NiS2 (R-3m) by r2SCAN+rVV10 → field gradient Vzz (Ni) 1.07 ×10²¹ V/m², field gradient's asymmetry (Ni) 0.00, quadrupole coupling size (Ni) 4.18 MHz, highest NQR line (Ni) 2.09 MHz, field gradient Vzz (S) -1.06 ×10²¹ V/m², field gradient's asymmetry (S) 0.00
Ho(SeO3)Cl (Pnma) by r2SCAN → hole mass (along a) 2.6 m_e, hole mass (along c) 3.9 m_e, hole mass (along b) 8.2 m_e
TbAsS (Pnma) by r2SCAN → states at the Fermi level per eV per atom of its element (Tb 5d) 0.002, states at the Fermi level per eV per atom of its element (As 4s) 0.002, states at the Fermi level per eV per atom of its element (As 4p) 0.009, states at the Fermi level per eV per atom of its element (S 3p) 0.001
Li2IBr·2H2O (Pmm2) by r2SCAN+rVV10 → mean electron mass 0.39 m_e
YGeCl5 (C2/c) by r2SCAN+rVV10 → field gradient Vzz (Y) -6.42 ×10²¹ V/m², field gradient's asymmetry (Y) 0.95, field gradient Vzz (Ge) 4.35 ×10²¹ V/m², field gradient's asymmetry (Ge) 0.99, quadrupole coupling size (Ge) 20.6 MHz, highest NQR line (Ge) 3.15 MHz
Pb(XeF2)3(AsF6)2 (C2/m) by r2SCAN+rVV10 → nearest neighbours (As–F) 1.71 Å, nearest neighbours (Xe–F) 2.01 Å, nearest neighbours (Pb–F) 2.47 Å
LaMgSn (P4/nmm) by r2SCAN → colour CIELAB (L*) 76, colour CIELAB (a*) 3, colour CIELAB (b*) -3, colour CIELAB (C*) 4
C18H10F12I2N2 (P-1) by r2SCAN+rVV10 → mean electron mass 5.00 m_e